Computed values

We ran DD-PBE0 on HSE06 geometries on a tungsten–aluminum defect pair (W$_\text{Hf}$–Al$_\text{Hf}$) in ordered Hf$_{0.5}$Zr$_{0.5}$O$_2$ (space group Pc) (polar orthorhombic phase, Hf and Zr in alternate (001) planes, charge 0, spin 1/2, about C1 symmetry, nucleus: W with 7 O at 1.89 to 2.29 Å, part of the defect and with the most spin) (remark: transition-metal guests' couplings missed their lab check; much of the isotropic part may be the PAW potential's error; the PAW potential made test molecules' isotropic parts too large; the orbital term is left out, and may be large; the isotropic part lacks core polarization) and found that its ¹⁸³W isotropic hyperfine coupling constant is -195 MHz.